Al(C2H5)3 adsorbed on Al-terminated γ-TiAl(110) precovered with 2.9 CH3CH(CH3)O per nm², 1.37 nm² cell | RPBE//rev-vdW-DF2 (remark: the same calculation in rev-vdW-DF2 missed its lab check on clean surfaces; it may split as it lands) | adsorption energy (negative if bound) 1.11 eV
C<sub>2</sub>H<sub>4</sub> on clean monoclinic HfO<sub>2</sub>(001), coverage 0.95 per nm², intact | ωB97M-V//r²SCAN+rVV10 (remark: the surface is metastable, as it has a lower form; a bond of the surface opens) | adsorption energy (negative if bound) -1.28 eV
Al-precovered Mo(110) (14.3 Al per nm²) with adsorbed MoOCl<sub>3</sub>, 1.12 nm² cell | r²SCAN+rVV10//rev-vdW-DF2 (remark: the same calculation in rev-vdW-DF2 missed its lab check on clean surfaces; it may split as it lands) | adsorption energy (negative if bound) -3.86 eV
adsorbed iodine atom on a ruthenium (0001) surface already carrying 1.9 cyclopentadienyl ligands per square nanometer, 1.59 nm² cell | RPBE//rev-vdW-DF2 (remark: the same calculation in rev-vdW-DF2 missed its lab check on clean surfaces) | adsorption energy (negative if bound) -2.78 eV
AlCl3 on Al/Ni-terminated NiAl(110) + 1.2 iPr-dad/nm² precoverage, 1.64 nm² cell, iPr-dad: 1,4-diisopropyl-1,4-diazabutadiene | RPBE//rev-vdW-DF2 (remark: the same calculation in rev-vdW-DF2 missed its lab check on clean surfaces) | adsorption energy (negative if bound) -0.61 eV
ZrCp(NMe2)3 adsorbed on GaN(0001), with OH on three in four of the top Ga atoms and H2O on the rest, coverage 0.95 per nm², intact | ωB97M-V//r²SCAN+rVV10 (remark: not checked against measurements; the slab has an unscreened polarization field; the surface is metastable, as it has a lower form) | adsorption energy (negative if bound) -0.93 eV
cyclic adsorbate cyclo[CH<sub>2</sub>CH<sub>2</sub>CH<sub>2</sub>CH<sub>2</sub>CH<sub>2</sub>] on an Ir(100) slab | r²SCAN+rVV10//rev-vdW-DF2 (remark: the same calculation in rev-vdW-DF2 missed its lab check) | adsorption energy (negative if bound) -0.86 eV | formation energy (against CH4(g) and H2(g)) 3.07 eV
SiH(NMe2)3 adsorbed on bare GaAs(110), coverage 0.74 per nm², intact | RPBE-D3//r²SCAN+rVV10 (remark: the same calculation in r2SCAN+rVV10 missed its lab check) | adsorption energy (negative if bound) -0.71 eV
Ni(dmap)2 adsorbed on Ni/Si-terminated NiSi(111) precovered with 7.8 Ni per nm², 1.54 nm² cell, dmap: 1-dimethylamino-2-propoxide | optB88-vdW//rev-vdW-DF2 (remark: the same calculation in rev-vdW-DF2 missed its lab check on clean surfaces) | adsorption energy (negative if bound) -3.47 eV
C5H5Co(CO)2 on clean Pd(111), coverage 0.95 per nm², intact | vdW-DF2 (remark: the same calculation in r2SCAN+rVV10 missed its lab check) | adsorption energy (negative if bound) -1.56 eV
CoCp(CO)2 adsorbed on a free monolayer of WSe2, coverage 0.66 per nm², intact | r²SCAN+rVV10 (remark: not checked against measurements) | adsorption energy (negative if bound) -0.52 eV
Ru(EtCp)2 adsorbed on bare β-Si3N4(0001), coverage 0.67 per nm², intact | HSE06-D3//r²SCAN+rVV10 (remark: not checked against measurements; partly dissociated, with a bond stretched by over 18%; the surface is metastable, as it has a lower form) | adsorption energy (negative if bound) -3.76 eV
adsorbed CoCl<sub>2</sub> on CoAl(110) (mixed Al/Co termination, C<sub>2</sub>H<sub>5</sub> precoverage 5.5 nm⁻²), 0.91 nm² cell | rev-vdW-DF2 (remark: this method missed its lab check on clean surfaces; the layer rearranges into a higher form than its reference, and a lower one may exist; the search may have missed a lower arrangement of the layer) | adsorption energy (negative if bound) -1.86 eV
SiH2(NHtBu)2 adsorbed on Si(100)-(2×1), with one NH2 and one H on each dimer, and every NH2 on the same side of the row, coverage 0.42 per nm², intact | HSE06-D3//r²SCAN+rVV10 (remark: not checked against measurements) | adsorption energy (negative if bound) -0.77 eV